Calculated properties

[hybrid DFT (HSE06)] β-silicon nitride, pair made of magnesium replacing silicon and silicon on the nitrogen site (Mg_Si–Si_N), N sublattice position coordinated by 3 Si atoms, mean separation 1.73 Å, total spin magnetization 0 μB (charge state +1), 1 μB (charge state 0): ε(+1/0) − E_v = 3.03 eV, donor ionization energy (+1/0) = 2.74 eV
[DD-PBE0 on r2SCAN geometries] an extra Ir atom in amorphous La2O3, mean over cells' lowest sites (remark: not checked against measurements; a learned potential made the glass; charge or spin leaves the guest in some cells): ε(+1/0) − E_v = 3.59 eV
[DFT (r2SCAN)] Si2N2O [Cmc21], Fe on Si's site, net spin 4 μB at charge 0 and 5 μB at charge -1 (remark: this method missed its lab check): acceptor ionization energy (0/-1) = 1.05 eV, E_c − ε(0/-1) = 4.58 eV
[DFT (r2SCAN)] interstitially incorporated Co in amorphous GeO₂, averaged over cells with only the lowest-energy site of each counted (remark: not checked against measurements; a learned potential made the glass; inside a band): ε(+3/+2) − E_v = -0.38 eV
[r2SCAN with HSE06 band edges] MgZnO2 [Pmc21], interstitial Cl, an ordered alloy (remark: a lower state may be missing; a charge may not be stable; the host's gap may be too narrow; the carriers probably lie mostly on the host's atoms; the guest may have taken a host atom's site): ε(+1/0) − E_v = 2.28 eV, donor ionization energy (+1/0) = 1.58 eV, acceptor ionization energy (0/-1) = 2.34 eV, E_c − ε(0/-1) = 1.52 eV
[rev-vdW-DF2] nearest-neighbor C_S–C_S pair on opposite sides of a free-standing 2H-MoS₂ monolayer (remark: such values missed their lab check): ε(+1/0) − E_v = -0.26 eV, donor ionization energy (+1/0) = 1.99 eV, defect level ε(+1/0) with respect to the vacuum level = -6.42 eV, acceptor ionization energy (0/-1) = 0.92 eV, E_c − ε(0/-1) = 0.80 eV, defect level ε(0/-1) with respect to the vacuum level = -5.24 eV
[r2SCAN with HSE06 band edges] ordered In₀.₂₅Al₀.₇₅As [P-43m, no. 215], magnesium replacing aluminum (Mg_Al), ordered alloy (remark: may be too deep; only probably shallow; this method missed its lab check): acceptor ionization energy (0/-1) = 0.12 eV, E_c − ε(0/-1) = 2.03 eV
[DFT (r2SCAN)] monoclinic hafnium oxide [P2₁/c, no. 14], pair made of carbon replacing oxygen and an oxygen vacancy defect (C_O–Vac_O), O sites: CN = 4 to Hf, d_avg = 2.20 Å, and CN = 3 to Hf, d_avg = 2.08 Å, M = 0 μB (q = +2), 1 μB (q = +1), metastable at q = +2 (remark: one charge is never the lowest (negative U); this method missed its lab check): ε(+2/+1) − E_v = 1.00 eV, E_c − ε(+2/+1) = 3.58 eV
[hybrid DFT (HSE06)] corundum-type gallium oxide, gold interstitial defect (Auᵢ) (remark: a lower state may be missing; spin-orbit coupling matters here, and is left out; less sure for a partly filled d or f shell; an unsure finite-size correction; the host's gap may be too narrow; the guest may have taken a host atom's site; this method missed its lab check): ε(+5/+4) − E_v = 1.08 eV, E_c − ε(+5/+4) = 3.55 eV
[hybrid DFT (HSE06)] diamond-cubic germanium, pair made of a lattice vacancy and a hydrogen interstitial defect (Vac_Ge–Hᵢ), lowest formation energy configuration for each q (remark: the spin is unsure): acceptor ionization energy (0/-1) = 0.17 eV, pressure coefficient of the energy separation from the VBM up to the (0/-1) level = 2 meV/GPa, rate of change with pressure of E_C − E_T for the (0/-1) level = 49 meV/GPa
[DFT (r2SCAN)] ordered Hf₀.₅Zr₀.₅O₂ [Pc, no. 7], pair made of scandium replacing hafnium and an oxygen vacancy defect (Sc_Hf–Vac_O), O position, neighbour shell 2 Hf + 1 Zr averaging 2.11 Å, spin moment 0 μB at q = +1, 1 μB at q = 0 (remark: this method missed its lab check): ε(+1/0) − E_v = 3.25 eV, donor ionization energy (+1/0) = 1.22 eV
[hybrid DFT (HSE06)] YAl3N4 [Cm], Re on Y's site, an ordered alloy (remark: spin-orbit coupling matters here, and is left out; less sure for a partly filled d or f shell; the host's gap may be too narrow): ε(+3/+2) − E_v = 1.05 eV, E_c − ε(+3/+2) = 2.68 eV, ε(+2/+1) − E_v = 1.88 eV, E_c − ε(+2/+1) = 1.85 eV, ε(+1/0) − E_v = 2.77 eV, donor ionization energy (+1/0) = 0.96 eV
[hybrid DFT (HSE06)] ordered AlSb₀.₁₂₅As₀.₈₇₅ [F-43m, no. 216], niobium replacing aluminum (Nb_Al), site 16e of an ordered alloy, 4 As neighbours, ⟨d⟩ = 2.48 Å (remark: less sure for a partly filled d or f shell): ε(+1/0) − E_v = 0.37 eV, donor ionization energy (+1/0) = 1.29 eV
[hybrid DFT (HSE06)] magnesium oxide [Fm-3m, no. 225], silver replacing magnesium (Ag_Mg), total spin moment of 2 μB in the +1 charge state and 1 μB in the 0 charge state: ε(+1/0) − E_v = 1.64 eV, donor ionization energy (+1/0) = 4.90 eV
[DD-RSH-CAM] magnesium aluminate spinel, cobalt interstitial defect (Coᵢ) (remark: a lower state may be missing; less sure for a partly filled d or f shell; the carriers may be the host's own; a charge may not be stable; the host's gap may be too wide; this method missed its lab check): ε(+4/+3) − E_v = 0.59 eV, E_c − ε(+4/+3) = 8.64 eV
[HSE06 + a hydrogenic model with r2SCAN's band mass] zinc-blende CdTe [F-43m], Y on Cd's site (remark: spin-orbit coupling matters here, and is left out; this method missed its lab check): ε(+1/0) − E_v = 1.56 eV, donor ionization energy (+1/0) = 0.01 eV
[r2SCAN with HSE06 band edges] silicon carbodiimide nitride [Aea2, no. 41], nickel replacing silicon (Ni_Si) (remark: less sure for a partly filled d or f shell; the host's gap may be too narrow; this method missed its lab check): ε(+1/0) − E_v = 0.57 eV, donor ionization energy (+1/0) = 5.20 eV, acceptor ionization energy (0/-1) = 1.29 eV, E_c − ε(0/-1) = 4.48 eV, ε(-1/-2) − E_v = 2.98 eV, E_c − ε(-1/-2) = 2.79 eV
[DFT (r2SCAN)] rutile tin dioxide [P4₂/mnm, no. 136], nickel replacing tin (Ni_Sn), spin magnetic moments of 0 and 1 μB in charge states 0 and -1, respectively, metastable in charge state -1 (remark: this method missed its lab check): acceptor ionization energy (0/-1) = 1.08 eV, E_c − ε(0/-1) = 0.70 eV
[PBEsol on r2SCAN geometries] interstitially incorporated In in amorphous LaAlO₃, averaged over cells with only the lowest-energy site of each counted (remark: not checked against measurements; a learned potential made the glass): ε(+3/+1) − E_v = 1.82 eV
[hybrid DFT (HSE06)] antiferroelectric lead zirconate, ruthenium replacing zirconium (Ru_Zr) (remark: less sure for a partly filled d or f shell; the host's gap is unsure): ε(-2/-4) − E_v = 3.38 eV, E_c − ε(-2/-4) = 0.54 eV
[r2SCAN with HSE06 band edges] bixbyite lanthanum oxide, titanium interstitial defect (Tiᵢ) (remark: a lower state may be missing; less sure for a partly filled d or f shell; r2SCAN misplaces the host's 4f levels; an unsure finite-size correction; the host's gap may be too narrow): ε(+4/+3) − E_v = 3.04 eV, E_c − ε(+4/+3) = 1.88 eV
[DD-RSH-CAM] ordered GeSe₀.₇₅S₀.₂₅ [P-1, no. 2], ruthenium replacing germanium (Ru_Ge), ordered alloy, Wyckoff 2i, site coordination 1 S + 2 Se, d_avg = 2.53 Å (remark: less sure for a partly filled d or f shell; a charge may not be stable): acceptor ionization energy (0/-1) = 1.11 eV, E_c − ε(0/-1) = 0.30 eV, ε(-1/-2) − E_v = 1.29 eV, E_c − ε(-1/-2) = 0.12 eV
[G₀W₀@r2SCAN + r2SCAN relaxation energies] Dy2O3 [Ia-3], Pb on Dy's site, on the 8a site with 6 O neighbours at a mean 2.28 Å (remark: spin-orbit coupling matters here, and is left out; the host's gap may be too narrow; not converged with the cell's size; not checked against measurements; 4f levels left out): ε(+1/-1) − E_v = 2.59 eV
[DD-RSH-CAM] LiNbO3-type lithium tantalate, bismuth replacing tantalum (Bi_Ta) (remark: spin-orbit coupling matters here, and is left out): ε(0/-2) − E_v = 3.86 eV, E_c − ε(0/-2) = 2.68 eV
[r2SCAN+rVV10 on r2SCAN geometries] extra Ni atom in organosilicate glass (SiCOH) with CH₂ as a quarter of its bridges, averaged over cells with only the lowest-energy site of each counted (remark: not checked against measurements; the glass is a bond-switching model): ε(+2/+1) − E_v = 0.47 eV, ε(+1/0) − E_v = 2.67 eV, acceptor ionization energy (0/-1) = 4.04 eV
[hybrid DFT (HSE06)] wurtzite GaN [P63mc], P on N's site next to interstitial H, net spin 1 μB at charge 0 and 0 μB at charge -1, in a metastable form at charge -1 (remark: one charge is never the lowest (negative U)): acceptor ionization energy (0/-1) = 2.38 eV, E_c − ε(0/-1) = 0.83 eV
[HSE06 on r2SCAN geometries] interstitially incorporated Zn in amorphous Zr₂Al₂O₇, averaged over cells with only the lowest-energy site of each counted (remark: not checked against measurements; a learned potential made the glass; charge or spin leaves the guest in some cells): ε(+2/0) − E_v = 4.06 eV
[DD-RSH-CAM] In3AlAs4 [P-43m], Pd on Al's site, an ordered alloy (remark: spin-orbit coupling matters here, and is left out; less sure for a partly filled d or f shell; a charge may not be stable): ε(-1/-2) − E_v = 1.14 eV, E_c − ε(-1/-2) = 0.01 eV
[hybrid DFT (HSE06)] rhombohedral bismuth telluride [R-3m, no. 166], arsenic replacing tellurium (As_Te), 6c site, 3 Bi and 2 Te neighbors at an average distance of 3.36 Å (remark: spin-orbit coupling matters here, and is left out; a charge may not be stable; this method missed its lab check): ε(+1/-1) − E_v = 0.01 eV, E_c − ε(+1/-1) = 0.85 eV
[hybrid DFT (HSE06)] tellurantimony (antimony telluride), rhenium replacing antimony (Re_Sb) (remark: an unsure finite-size correction; spin-orbit coupling matters here, and is left out; less sure for a partly filled d or f shell; a charge may not be stable; this method missed its lab check): acceptor ionization energy (0/-1) = 0.45 eV, E_c − ε(0/-1) = 0.02 eV
[DFT (r2SCAN)] zinc-blende GaAs [F-43m], Mg on Ga's site next to a vacancy of As, in its lowest form at each charge (remark: the spin is unsure): ε(-1/-2) − E_v = 0.87 eV, pressure coefficient of the energy separation from the VBM up to the (-1/-2) level = -18 meV/GPa, rate of change with pressure of E_C − E_T for the (-1/-2) level = 128 meV/GPa
[r2SCAN with HSE06 band edges + a polaron self-interaction correction] zircon-type ZrSiO₄, lanthanum replacing zirconium (La_Zr) (remark: less sure for a partly filled d or f shell; the host's gap may be too narrow; this method missed its lab check): acceptor ionization energy (0/-1) = 0.79 eV, E_c − ε(0/-1) = 5.66 eV